Calculated properties

| Compound | Space group | System | Functional | Remark | Result | experiment |
|---|---|---|---|---|---|---|
| Y2Mg3Cd5 | Amm2 | - | SCAN | - | density of states within about 0.2 eV of the Fermi level 0.481 states/eV per atom | - |
| hexagonal ZrWN₂ | P6̄m2 | +3% uniaxial strain parallel to [0001] | revTPSS | - | density of states within about 0.2 eV of the Fermi level 0.142 states/eV per atom; energy relative to the unstrained cell 12.28 meV/atom; uniaxial stress, positive in tension 12.15 GPa | - |
| TlCu4Se3 | P4/mmm | -2% uniaxial strain along [001] | LDA | - | density of states within about 0.2 eV of the Fermi level 0.333 states/eV per atom; energy relative to the unstrained cell 1.076 meV/atom; uniaxial stress, positive in tension -0.751 GPa | - |
| L12 Pt₃In | Pm3̄m | - | PBE | - | density of states within about 0.2 eV of the Fermi level 0.778 states/eV per atom; mean Fermi velocity 3.845 10⁵ m/s; Drude plasma energy (mean over directions) 4.775 eV; resistivity times mean free path, ρλ (mean over directions) 9.803 10⁻¹⁶ Ω m² | - |
| orthorhombic W₃Mn₃B₄ | Amm2 | +1% uniaxial strain parallel to [001] | optB86b-vdW | - | density of states within about 0.2 eV of the Fermi level 0.564 states/eV per atom; spin polarisation near the Fermi level 16.10 %; largest spin moment on one atom 1.917 μB | - |
| HfNi6Al | P4/mmm | - | PBE | doubtful | density of states within about 0.2 eV of the Fermi level 0.621 states/eV per atom | - |
| MnCoPdNi | Pmm2 | -3% biaxial strain in the (001) plane, other dimensions held | PBE | - | density of states within about 0.2 eV of the Fermi level 0.771 states/eV per atom; mean Fermi velocity 2.815 10⁵ m/s; spin polarisation near the Fermi level -45.47 %; largest spin moment on one atom 3.237 μB; mean in-plane stress, positive in tension -13.77 GPa | - |
| monoclinic Zr₃MoSi₄ | Pm | - | r2SCAN | - | density of states within about 0.2 eV of the Fermi level 0.484 states/eV per atom | - |
| Pt3Cd3Ga2 | Pmm2 | - | PBE | - | density of states within about 0.2 eV of the Fermi level 0.344 states/eV per atom | - |
| nickel oxide | - | 2D sheet, -1.2% in-plane uniaxial strain perpendicular to the shortest lattice vector | WC | - | density of states within about 0.2 eV of the Fermi level 0.711 states/eV per atom; spin polarisation near the Fermi level -35.10 %; largest spin moment on one atom 0.821 μB | - |
| trigonal AgCuAl | P3m1 | - | MS2 | doubtful: the k-mesh, or the interpolation on it, may be too coarse | density of states within about 0.2 eV of the Fermi level 0.292 states/eV per atom | - |
| Cu | Fm-3m | - | PBE | - | density of states within about 0.2 eV of the Fermi level 0.298 states/eV per atom; mean Fermi velocity 10.90 10⁵ m/s; shear modulus (Hill average) 47.84 GPa; Young's modulus (Hill average) 128.2 GPa; elastic constant C11 167.0 GPa; elastic constant C12 117.4 GPa | shear modulus = 48 GPa (fcc), Young's modulus = 130 GPa (fcc), C11 = 168.4 GPa (single crystal, 300 K, adiabatic), C12 = 121 GPa (single crystal, 300 K) |
| LaFe2 | Fd-3m | spins alternating (001) planes | PBEsol | - | density of states within about 0.2 eV of the Fermi level 2.092 states/eV per atom; largest spin moment on one atom 1.452 μB | - |
| Pd3Co3GeSi2 | P-6 | - | RPBE | - | density of states within about 0.2 eV of the Fermi level 0.879 states/eV per atom; spin polarisation near the Fermi level -52.40 %; largest spin moment on one atom 0.671 μB | - |
| hexagonal MoReTe₄ | P6̄m2 | - | LDA | - | density of states within about 0.2 eV of the Fermi level 0.639 states/eV per atom; largest spin moment on one atom 0.000 μB | - |
| Re2AgGa | P4/mmm | at 2 GPa | PBEsol | - | density of states within about 0.2 eV of the Fermi level 0.830 states/eV per atom; mean Fermi velocity 4.509 10⁵ m/s | - |